We ran harmonic transition-state theory on optB88-vdW//rev-vdW-DF2 on the reaction Mo(CH2CHCH2)Cp(CO)2* → MoCp(CO)2* + CH2CHCH2* on Mo(110) precovered with 1.7 (Cp) per nm² (A = 1.75 nm²) (remark: the same calculation in rev-vdW-DF2 missed its lab check on clean surfaces' barriers; no saddle, as the path falls straight to the products; may be too fast, as any rise to the separated fragments isn't counted) and found that its log10 of the reaction probability per collision from the gas (300 °C, if the layer doesn't block it) is 0.0.